Simulation summary

Q: What does LDA give for zb-GaN:Mg,Mo with Mg on 12.5% and Mo on 4.17% of cation sites (0 GPa, Ga₄₀Mg₆Mo₂N₄₈ quasirandom supercell, single configuration) (remark: not checked against measurements)?
A: The energy relative to the wurtzite phase is 14.6 meV per formula unit.

Q: What does PBEsol give for Ga-doped zinc-blende ZnO (4.17% of cation sites) with 2.08% compensating cation vacancies (0 GPa, Zn₄₅Ga₂O₄₈ quasirandom supercell, single configuration) (remark: not checked against measurements)?
A: The energy relative to the wurtzite phase is 15.1 meV per formula unit.

Q: What does r2SCAN+rVV10 give for hafnium-doped rocksalt ZnO, dopant site fraction 2.08%, compensating cation-vacancy site fraction 2.08% (0 GPa, Zn₄₆HfO₄₈ quasirandom supercell, single configuration) (remark: this method missed its lab check)?
A: The energy relative to the wurtzite phase is 111.3 meV per formula unit.

Q: What does LDA give for AlN in the zinc blende structure with As on 8.33% of anion sites (no applied stress or strain, modeled with an Al₄₈N₄₄As₄ cell) (remark: not checked against measurements)?
A: The energy relative to the wurtzite phase is 40.4 meV per formula unit.

Q: What does r2SCAN+rVV10 give for zinc blende ZnS with Mg on 16.7% of the cation sites (stress-free, one quasi-random Zn40Mg8S48 cell) (remark: not checked against measurements)?
A: The energy relative to the wurtzite phase is -2.7 meV per formula unit.

Task: estimate the HSE06 on r2SCAN+rVV10 geometries result for rock-salt Al₀.₇₅Sc₀.₂₅N co-doped with 4.17 at.% Zn and 4.17 at.% Hf (cation basis) (0 GPa, Al₃₂Sc₁₂Hf₂Zn₂N₄₈ quasirandom supercell, single configuration) (remark: the same calculation in r2SCAN+rVV10 missed its lab check).
Answer: energy relative to the wurtzite phase 153.9 meV per formula unit

Q: What does HSE06 on r2SCAN+rVV10 geometries give for AlN, layered hexagonal, buckling suppressed by constraint, cation-site dopants Ga (4.17%) and Gd (4.17%) (0 GPa, Al₄₄Ga₂Gd₂N₄₈ quasirandom supercell, single configuration) (remark: not checked against measurements)?
A: The energy relative to the wurtzite phase is 243.3 meV per formula unit.

Q: What does r2SCAN+rVV10 give for rock-salt GaN co-doped with 25 at.% Ca and 25 at.% Sn (cation basis) (0 GPa, Ga₂₄Ca₁₂Sn₁₂N₄₈ quasirandom supercell, single configuration) (remark: this method missed its lab check)?
A: The energy relative to the wurtzite phase is 242.8 meV per formula unit.

Task: estimate the r2SCAN result for zb-AlN:Be,Ge with Be on 4.17% and Ge on 4.17% of cation sites (0 GPa, Al₄₄Be₂Ge₂N₄₈ quasirandom supercell, single configuration) (remark: not checked against measurements).
Answer: energy relative to the wurtzite phase 52.5 meV per formula unit

Task: estimate the LDA result for layered hexagonal (held flat) ZnO with Ge on 4.17% of the cation sites and compensating vacancies on 4.17% of the cation sites (stress-free, one quasi-random Zn44Ge2O48 cell) (remark: not checked against measurements).
Answer: energy relative to the wurtzite phase 90.0 meV per formula unit

Q: What does LDA give for rock salt Al0.67Sc0.33N with P on 2.08% of the anion sites (stress-free, one quasi-random Al32Sc16PN47 cell) (remark: the same calculation in r2SCAN+rVV10 missed its lab check)?
A: The energy relative to the wurtzite phase is 50.7 meV per formula unit.

Task: estimate the LDA result for held-flat layered hexagonal GaN with P on the anion site at 2.08% occupancy (no applied stress or strain, modeled with a Ga₄₈PN₄₇ cell) (remark: not checked against measurements).
Answer: energy relative to the wurtzite phase 489.2 meV per formula unit